LaSb2NiO6 (R3, no. 146), at 7.5 GPa by PBEsol → DOS within ~0.2 eV of EF 0.411 states/eV per atom, spin polarisation in the vicinity of the Fermi level -10.14 %, highest spin magnetic moment among all atomic sites 1.489 Bohr magnetons
AgYLiP2 (Pmmm, no. 47), under uniaxial strain of +1% in the [010] direction by r2SCAN → DOS within ~0.2 eV of EF 0.323 states/eV per atom
IrRe3 (I4/mmm, no. 139), (001) in-plane biaxial strain of +1% by r2SCAN → DOS within ~0.2 eV of EF 0.730 states/eV per atom, mean Fermi speed 5.794 10⁵ m/s, strain energy 6.025 meV per atom, half-trace of the in-plane stress tensor (compression negative) 6.333 GPa
MnCoSeTe (P3m1), +1.5% uniaxial strain along [0001] by AM05 → DOS within ~0.2 eV of EF 0.829 states/eV per atom, mean Fermi speed 2.993 10⁵ m/s, spin polarisation in the vicinity of the Fermi level -13.87 %, highest spin magnetic moment among all atomic sites 3.308 Bohr magnetons